Calculated properties

## an O vacancy with added 2 F near the interface of amorphous Al2O3 on amorphous InGaZnO4, 2.5 Å into the amorphous InGaZnO4 from interface 2
HSE06 results
remark: one site in one model; a nearby site is lower; a lower state of another sort isn't counted; a lower structure may be missing; not checked against measurements
passivation reaction energy (negative if exothermic) exchanging atoms with F2 molecules (Fermi level at mid-gap of amorphous InGaZnO4): -5.24 eV
passivation reaction energy (negative if exothermic) from 2 HF, releasing H2 (Fermi level at mid-gap of amorphous InGaZnO4): 0.57 eV

## N_O accompanied by added F near the interface of an a-SiO2 layer on a-InGaZnO4 (model #2), distance from interface 1 into the amorphous InGaZnO4: 6.4 Å
HSE06 results
remark: one site in one model; includes a wider rearrangement of the stack; an unsure charge correction; not checked against measurements
passivation reaction energy (negative if exothermic) exchanging atoms with F2 molecules (Fermi level at mid-gap of amorphous InGaZnO4): -1.73 eV
passivation reaction energy (negative if exothermic) from HF, releasing 1/2 H2 (Fermi level at mid-gap of amorphous InGaZnO4): 1.18 eV